- gaseous ZnCl2(PH3), name: dichloro(phosphine)zinc: CCSD(T)//ωB97X-D3(BJ) (remark: not checked against measurements; DFT may falsely share the charge between the ion's pieces) IP_ad (cation is a complex of weakly interacting fragments) 9.64 eV